DFT results

| Formula | Symmetry | Case | Theory | Remark | Seebeck coefficient at 300 K (doping 1e+18 per cm³) [μV/K] | Seebeck coefficient at 300 K (doping 1e+19 per cm³) [μV/K] | Seebeck coefficient at 300 K (doping 1e+20 per cm³) [μV/K] | Seebeck coefficient at 300 K (doping 1e+21 per cm³) [μV/K] |
|---|---|---|---|---|---|---|---|---|
| C12H16Br2N2Na2O7S2 | C2 | p-type carriers | r²SCAN + spin-orbit coupling | The holes are so heavy that they may hop rather than move in bands, which the calculation assumes | 780 | 581 | 382 | 175 |
| TlCuPS3 | P21/c | electrons | r²SCAN + spin-orbit coupling | - | -426 | -235 | -94 | -44 |